DFT results

Task: estimate the GFN1-xTB (tight binding) result for Mo3WSeS7 (space group Cm) (remark: doubtful: it includes the strain energy of another functional's geometry).
Answer: excess enthalpy over a mechanical mixture of Imm2 Mo3WS8 and Imm2 Mo3WSe8 -13.52 meV per atom

Q: What does HSE06+D3(BJ) give for Mo3WSe4S4 (space group Cm) (remark: doubtful: it includes the strain energy of another functional's geometry)?
A: The excess enthalpy over a mechanical mixture of Imm2 Mo3WS8 and Imm2 Mo3WSe8 is 0.753 meV per atom.